{"formula": "MnFeIrGa", "sg": "F-43m", "xc": "r2SCAN", "absorption of a small sphere in water (400 to 700 nm) [μm²/μm³]": 11, "absorption of a small sphere in water (700 to 1350 nm) [μm²/μm³]": 5.3}
{"formula": "Ca3USc2As6", "sg": "C2/m", "xc": "r2SCAN", "electrons per atom (filled shells, U 6d)": 3.0, "electrons per atom (filled shells, U 5f)": 2.8, "band centre from the valence band top (filled shells, U 5f) [eV]": -0.62, "electrons per atom (filled shells, Sc 3d)": 1.7, "electrons per atom (filled shells, As 4s)": 1.6, "band centre from the valence band top (filled shells, As 4s) [eV]": -9.57}
{"formula": "manganese aluminum", "sg": "P4/nmm", "xc": "r2SCAN", "volume [Å³ per atom]": 14.2}
{"formula": "LaYAl6", "sg": "R3m", "xc": "r2SCAN", "permittivity at 633 nm (ε1)": -2.2, "permittivity at 633 nm (ε2)": 31}
{"formula": "ScZr2N3", "sg": "P-3m1", "xc": "r2SCAN", "formation energy [eV per atom]": -2.04}
{"formula": "Ca2ZnSn3", "sg": "P6_3/mmc", "xc": "r2SCAN", "elastic constant (C11) [GPa]": 103, "elastic constant (C12) [GPa]": 36.5, "elastic constant (C13) [GPa]": 25.6, "elastic constant (C33) [GPa]": 45.8, "elastic constant (C44) [GPa]": 27.8}
{"formula": "CeCuMgS3", "sg": "P2_1/m", "xc": "r2SCAN", "energy above hull [meV/atom]": 37, "cohesive energy [eV/atom]": 4.69, "density [g/cm³]": 4.50}
{"formula": "BaIrAl4", "sg": "Pmma", "xc": "r2SCAN", "plasma frequency [eV]": 3.44, "rms Fermi velocity [×10⁵ m/s]": 5.31, "resistivity times mean free path [×10⁻¹⁶ Ω m²]": 23.3, "lowest plasma frequency [eV]": 2.99, "highest plasma frequency [eV]": 4.03, "resistivity times mean free path along best axis [×10⁻¹⁶ Ω m²]": 18.2}
{"formula": "VMo2Ge", "sg": "P4_2/mmc", "xc": "r2SCAN", "states at the Fermi level [per eV per atom]": 0.49}
{"formula": "Ag2P7", "sg": "C2/m", "xc": "r2SCAN shifted to the HSE06 gap", "refractive index at long wavelengths": 3.24, "electronic permittivity": 10.5, "refractive index at 589 nm": 4.06, "birefringence at long wavelengths": 0.026, "birefringence at 589 nm": 0.070, "onset of direct absorption at 1 per μm [eV]": 1.87}
{"formula": "Ta4W3Pd", "sg": "Pmmm", "xc": "r2SCAN", "states at the Fermi level per eV per atom of its element (Ta 5d)": 0.71, "states at the Fermi level per eV per atom of its element (W 5d)": 0.58, "states at the Fermi level per eV per atom of its element (Pd 4d)": 0.57}
{"formula": "RhPd2Pt9", "sg": "P4/mmm", "xc": "r2SCAN", "states at the Fermi level per eV per atom of its element (Rh 4d)": 1.75, "states at the Fermi level per eV per atom of its element (Pd 4d)": 1.46, "states at the Fermi level per eV per atom of its element (Pt 5d)": 1.42}